- monoclinic hafnium oxide, carbon replacing oxygen next to nitrogen replacing oxygen: PBE0 (remark: a level of C_O–N_O may be missing) association energy (isolated defects minus complex) for (C_O-N_O)⁺³ from C_O⁺⁴ + N_O⁻¹ 3.05 eV, association energy (isolated defects minus complex) for (C_O-N_O)⁺² from C_O⁺³ + N_O⁻¹ 2.79 eV, association energy (isolated defects minus complex) for (C_O-N_O)⁺¹ from C_O⁺² + N_O⁻¹ 2.53 eV, association energy (isolated defects minus complex) for (C_O-N_O)⁻³ from C_O⁻² + N_O⁻¹ -0.54 eV
- HfZrO4 [Pc], F on O's site next to interstitial O, an ordered alloy: HSE06 hybrid DFT (remark: the host may rearrange around F_O–O_i(-3)) association energy (isolated defects minus complex) for (F_O-Oᵢ)⁻³ from F_O⁻¹ + Oᵢ⁻² 1.08 eV
- m-zirconia, lanthanum replacing zirconium next to titanium replacing zirconium: PBE0 (remark: the host may rearrange around La_Zr–Ti_Zr(+2); the host may rearrange around La_Zr(+1)) association energy (isolated defects minus complex) for (La_Zr-Ti_Zr)⁺² from La_Zr⁺¹ + Ti_Zr⁺¹ 0.48 eV